Computed values

Sn3Pd5Ca (Cmcm) | r2SCAN meta-GGA | density of states at the Fermi level with spin-orbit coupling: 0.40 per eV per atom
RuNi2Ta (P4/mmm) | r2SCAN meta-GGA | density of states at the Fermi level with spin-orbit coupling: 0.65 per eV per atom | cohesive energy per atom with spin-orbit coupling (SOC): 6.01 eV per atom
PtRhZr4 (Cmmm) | r2SCAN meta-GGA | density of states at the Fermi level with spin-orbit coupling: 0.62 per eV per atom | cohesive energy per atom with spin-orbit coupling (SOC): 6.13 eV per atom
NiPt4Ga (Cmmm) | r2SCAN meta-GGA | density of states at the Fermi level with spin-orbit coupling: 0.64 per eV per atom